First-principles data

Task: estimate the DFT-PBEsol result for Au$_2$ZnGa$_2$ in P$\bar{3}$m1.
Answer: average DOS within approximately ±0.2 eV of the Fermi level 0.271 states/eV per atom

Task: estimate the DFT (LDA) result for a (001) thin film of HfGe (roughly 10 Å in thickness, outermost Ge sites occupied by Pb).
Answer: average DOS within approximately ±0.2 eV of the Fermi level 0.625 states/eV per atom

Task: estimate the DFT-HSE06 result for the (10$\bar{1}$0) surface plane of Sr$_2$Zn$_6$Ga$_3$ in P$\bar{6}$2m (d$_{slab}$ = 20.0 Å).
Answer: average DOS within approximately ±0.2 eV of the Fermi level 0.329 states/eV per atom

Q: What does r2SCAN+rVV10 give for the (100) surface plane of MgZrSn in P4/nmm (d$_{slab}$ = 10.2 Å)?
A: The average DOS within approximately ±0.2 eV of the Fermi level is 0.624 states/eV per atom.